We ran DFT-r2SCAN on Cs2LaRuO6 [Fm-3m] and found that its enthalpy of formation is -1.89 eV/atom.